Simulation summary

DFT-HSE06 predicts that Sr2FeSnO6 (P4/mmm) has a largest unsigned sphere-projected magnetic moment among iron sites of 3.59 μB.

DFT-r2SCAN gives Ba2CaGa3Sn4 (P-4m2, No. 115) a reflectance dip wavelength of 480 nm and a reflectivity at the dip of 52 %.

DFT-r2SCAN predicts that Ca3Ag2Al4 (C2/m, No. 12) has an Im ε_inter at ħω = 0.5 eV of 47, an Im ε_inter at ħω = 0.75 eV of 30, an Im ε_inter at ħω = 1 eV of 23, an Im ε_inter at ħω = 1.25 eV of 28, an Im ε_inter at ħω = 1.5 eV of 40 and an Im ε_inter at ħω = 2 eV of 19.

DFT-r2SCAN predicts that YSc2AgC (P4/mmm) has an unscreened free-carrier plasma energy ħω_p of 2.86 eV, a minimum principal-axis bare plasma energy ħω_p,min of 1.89 eV, a first (lowest) plasmon energy of 12.70 eV, a solar-weighted absorptance of an optically thick sample of 54 %, a luminous transmittance of a 10 nm thick film of 30 % and a hyperbolic bandwidth of 0.00 eV.

DFT-r2SCAN predicts that TiIrPd (Cmcm, No. 63) has a bulk modulus K of 233 GPa.

DFT-r2SCAN gives Ba3Pd2Al9 (Immm) an Im ε_inter at ħω = 3 eV of 12 and an Im ε_inter at ħω = 5 eV of 6.0.

r2SCAN shifted to the HSE06 gap+SOC gives Bi2OS2 (P4/nmm, No. 129) a calculated offset of the absorption onset above the band gap of 0.00 eV, an optical absorption edge at 10 μm⁻¹ (direct transitions only) of 1.18 eV, an absorption coefficient at 589 nm from direct transitions of 50 per μm and an ideal solar conversion efficiency of a 0.5 micron thick PV cell without phonon-assisted absorption of 23.1 %.

r2SCAN+rVV10 predicts that RbLi2PSe4 (I-42m, No. 121) has a ΔE(VB1–VB2) of 0.03 eV.